r2SCAN run on Sc2ZrZn2 [P4/mbm, No. 127] finished: avg. Bader charge (Sc) = 1.41 e, avg. Bader charge (Zr) = 0.34 e, avg. Bader charge (Zn) = -1.58 e
r2SCAN run on Ni2AuAl [P4/mmm, No. 123] finished: avg. Bader charge (Ni) = -0.29 e, avg. Bader charge (Au) = -1.33 e, avg. Bader charge (Al) = 1.91 e
r2SCAN run on Na2PtH6 [Fm-3m, No. 225] finished: avg. Bader charge (Na) = 0.87 e, avg. Bader charge (Pt) = -0.02 e, avg. Bader charge (H) = -0.29 e
r2SCAN+U run on Cu5FeO8 [F-43m, No. 216] finished: avg. Bader charge (Cu) = 1.31 e, avg. Bader charge (Fe) = 1.85 e, avg. Bader charge (O) = -1.05 e
r2SCAN run on Mg2Pd3Zn4 [C2/m, No. 12] finished: avg. Bader charge (Mg) = 1.59 e, avg. Bader charge (Pd) = -1.02 e, avg. Bader charge (Zn) = -0.03 e
r2SCAN run on SrRhTeO6 [P312, No. 149] finished: avg. Bader charge (Sr) = 1.72 e, avg. Bader charge (Rh) = 1.66 e, avg. Bader charge (Te) = 3.35 e, avg. Bader charge (O) = -1.12 e
r2SCAN+U run on TlPuSn2Cl8 [P-1] finished: avg. Bader charge (Tl) = 0.79 e, avg. Bader charge (Pu) = 2.08 e, avg. Bader charge (Sn) = 1.35 e, avg. Bader charge (Cl) = -0.70 e
r2SCAN run on HfPd5 [C2/m, No. 12] finished: avg. Bader charge (Hf) = 1.87 e, avg. Bader charge (Pd) = -0.37 e
r2SCAN run on NbMnRu2 [Fm-3m, No. 225] finished: avg. Bader charge (Nb) = 1.26 e, avg. Bader charge (Mn) = 0.67 e, avg. Bader charge (Ru) = -0.96 e
r2SCAN+rVV10 run on Ba2LaYS4 [P2/m, No. 10] finished: avg. Bader charge (Ba) = 1.26 e, avg. Bader charge (La) = 1.70 e, avg. Bader charge (Y) = 1.90 e, avg. Bader charge (S) = -1.53 e
r2SCAN run on Hf2CoIrBi2 [Pm] finished: avg. Bader charge (Hf) = 1.62 e, avg. Bader charge (Co) = -0.97 e, avg. Bader charge (Ir) = -1.74 e, avg. Bader charge (Bi) = -0.26 e
r2SCAN+U run on BaNiF6 [R-3m, No. 166] finished: avg. Bader charge (Ba) = 1.80 e, avg. Bader charge (Ni) = 1.87 e, avg. Bader charge (F) = -0.61 e